DFT results

Compound & Space group & Theory & Threshold energy for direct absorption of 1 per micrometer [eV] & Calculated absorption onset relative to the band gap [eV] & Threshold energy for direct absorption of 10 per micrometer [eV] & Absorption coefficient at 589 nm from direct transitions [per μm] & Ideal solar conversion efficiency of a 0.5 micron thick PV cell without phonon-assisted absorption [%] \\
\hline
orthorhombic ZnInAlO₄ & Cmcm & r2SCAN shifted to the HSE06 gap & 3.82 & 0.49 & 5.09 & 0.00 & 0.2 \\
monoclinic SrCr₃(P₂O₇)₂ & P2₁/c & r2SCAN+U shifted to the HSE06 gap & 3.93 & 0.08 & 7.34 & 0.00 & 0.1 \\
K3Br2Cl & P-3m1 & r2SCAN+rVV10 shifted to the HSE06 gap & 5.81 & 0.03 & 6.70 & 0.00 & 0.0 \\
hexagonal RbYSeS & P6₃mc & r2SCAN+rVV10 shifted to the HSE06 gap & 3.70 & 0.75 & 3.82 & 0.00 & 0.4 \\